Simulation summary

| Crystal | Case | Functional | Remark | Principal value of A(⁴⁷Ti) with the smallest magnitude [MHz] | Intermediate-magnitude principal value of the ⁴⁷Ti hyperfine tensor [MHz] | ⁴⁷Ti hyperfine matrix eigenvalue with the largest absolute value [MHz] | Core contribution to A_iso(⁴⁷Ti) [MHz] |
|---|---|---|---|---|---|---|---|
| beta-Ga2O3 | Ge incorporated on the Ga sublattice neighboring Ti incorporated on the Ga sublattice, charge +1, spin 1/2, on the Ga site with 4 O at a mean 1.84 Å and the Ga site with 6 O at a mean 2.00 Å, about C1 symmetry, nucleus: Ti with 6 O at 1.96 to 2.13 Å, part of the defect and with the most spin | DFT-HSE06 | transition-metal guests' couplings missed their lab check; much of the isotropic part may be the PAW potential's error; the orbital term is left out, and may be large | 21.5 | 29.8 | 78.5 | 61.0 |
| anatase (TiO2) | Al incorporated on the Ti sublattice neighboring interstitial H, charge +1, spin 1/2, about Cs symmetry, nucleus: Ti with 6 O at 1.87 to 2.35 Å, 2.35 Å from the atom with the most spin | DFT-HSE06 | a lower, rearranged state exists | 1.31 | 1.36 | 1.40 | -0.39 |